{"formula": "CsGeCl3 (cesium trichlorogermanate)", "sg": "#160", "xc": "PBEsol", "volume [Å³/atom]": 29}